When C11H11Cl4N3OPd (P-1) is calculated with r2SCAN+rVV10 shifted to the HSE06 gap, the long-wavelength index of refraction is 1.90, the high-frequency relative permittivity is 3.61, the RI at 589 nm is 1.98, the long-wavelength Δn is 0.385, the birefringence (λ = 589 nm) is 0.430 and the Abbe number is 12.
When antiperovskite Fe₃SnN (Pm3̄m) is calculated with r2SCAN + SOC, the total spin magnetisation (μ₀M_spin) is 1.26 T.
We ran r2SCAN+rVV10 on monoclinic Tl₃Ca₂NpTe₆ (C2/m) and found that its closest Np–Te contact distance is 3.03 angstrom, its closest Ca–Te contact distance is 3.17 angstrom and its closest Tl–Te contact distance is 3.36 angstrom.
When trigonal LiThPt₂Ga₂ (P3̄m1) is calculated with r²SCAN, the imaginary dielectric function ε2 (interband only) at 3 eV is 9.2 and the imaginary dielectric function ε2 (interband only) at 5 eV is 8.2.
When cubic Pd₂In₂O₇ (Fd3̄m) is calculated with r²SCAN, the K0 is 213 GPa.
We ran r²SCAN on tetragonal ScNbPt₆ (P4/mmm) and found that its imaginary dielectric function ε2 (interband only) at 3 eV is 29 and its imaginary dielectric function ε2 (interband only) at 5 eV is 7.8.
When rhombohedral Rb₃CrBr₆ (R3̄c) is calculated with r2SCAN+U+rVV10, the shear modulus of elasticity is 6.8 GPa, the elastic modulus (E) is 17.3 GPa, the Poisson's ratio is 0.27, the volumetric mass density is 3.74 g cm⁻³, the modulus of hydrostatic compression is 9.9 GPa and the AU is 2.1.
When Sr5Cr2N6 (C2/c) is calculated with r²SCAN, the total magnetic moment per atom is 0.00 μ_B/atom.
When monoclinic Ba₃Er₂Cu₂PtO₁₀ (C2/m) is calculated with r²SCAN, the volume is 14.2 A^3/atom.
We ran r²SCAN on cubic K₂NaIrH₆ (Fm3̄m) and found that its electron effective mass for density of states calculations is 1.0 m0, its conduction band effective density of states Nc at 300 K is 2.7e+19 cm⁻³, its CB1–CB2 separation is 3.00 eV, its mh* is 44 m0 and its energy spacing of the two uppermost valence bands is 0.00 eV.
We ran r²SCAN on tetragonal NiIrAu (P4/nmm) and found that its formation enthalpy is 0.05 eV atom⁻¹.
When hexagonal K₃Sr₃GaSb₄ (P6₃mc) is calculated with r2SCAN+rVV10, the 3p orbital population per K atom (occupied states) is 6.0, the mean energy of the filled potassium 3p states measured from the valence band edge is -14.79 eV, the 4s orbital population per Ga atom (occupied states) is 1.1, the mean energy of the filled gallium 4s states measured from the valence band edge is -6.80 eV, the 4p orbital population per Ga atom (occupied states) is 2.2 and the 5s orbital population per Sb atom (occupied states) is 1.7.
When Rh3BSb (P-1) is calculated with r²SCAN, the 5p orbital population per Sb atom (occupied states) is 3.1 and the EF-referenced center of mass of the occupied Sb 5p partial DOS is -4.66 eV.
We ran r²SCAN on NiPd2 (I4/mmm) (remark: metallic, and in good metals electrons carry most of the heat) and found that its K/μ is 2.61, its compressional wave velocity is 5.07 km/s, its shear sound velocity is 2.55 km/s, its Debye-averaged speed of sound is 2.87 km/s, its T_Debye is 357 K and its minimum lattice thermal conductivity is 0.99 W/mK.
When hexagonal Zr₆GaP₂ (P6̄2m) is calculated with r²SCAN, the K0 is 134 GPa.
We ran r2SCAN+rVV10 on trigonal AuIn₂Te₄ (P3m1) and found that its product of resistivity and electron mean free path along the least favourable axis is 466 ×10⁻¹⁶ Ω m².
When trigonal CaMg₂OsH₈ (P3̄m1) is calculated with r²SCAN, the 5d orbital population per Os atom (occupied states) is 7.7, the mean energy of the filled osmium 5d states measured from the valence band edge is -1.76 eV, the 1s orbital population per H atom (occupied states) is 1.4 and the mean energy of the filled hydrogen 1s states measured from the valence band edge is -3.13 eV.
When cubic Mg₃TiNi₂ (Fd3̄m) is calculated with r²SCAN, the free-carrier plasma frequency is 2.65 eV, the rms Fermi velocity ⟨v_F²⟩^(1/2) is 3.11 ×10⁵ m/s and the figure of merit ρ0λ is 22.9 ×10⁻¹⁶ Ω m².
We ran r2SCAN+rVV10 on tetragonal BaHgI₄ (I4₁/amd) and found that its volume is 49.3 A^3/atom.
We ran r²SCAN on Ni2Ir (I4/mmm) and found that its free-carrier plasma frequency is 6.67 eV, its rms Fermi velocity ⟨v_F²⟩^(1/2) is 4.54 ×10⁵ m/s, its figure of merit ρ0λ is 5.69 ×10⁻¹⁶ Ω m², its minimum plasma frequency is 4.95 eV, its maximum Drude plasma frequency is 7.38 eV and its ρ × λ (best axis) is 4.66 ×10⁻¹⁶ Ω m².
We ran r2SCAN+rVV10 on orthorhombic Cs₂CoFeSe₄ (Fddd) and found that its total magnetic moment per atom is 0.00 μ_B/atom.
When hexagonal Tl₃POS₃ (P6₃) is calculated with r2SCAN+rVV10, the average Tl Bader charge is 0.65 e, the average P Bader charge is 2.28 e, the average O Bader charge is -1.48 e and the average S Bader charge is -0.91 e.
We ran r2SCAN+U on LuMn2O5 (Pbam) and found that its average Lu Bader charge is 2.26 e, its average Mn Bader charge is 1.91 e and its average O Bader charge is -1.22 e.
We ran r2SCAN+rVV10 on Ba10As4O3 (I4/mmm) and found that its electronic density of states at the Fermi level N(EF) is 0.45 per eV per atom.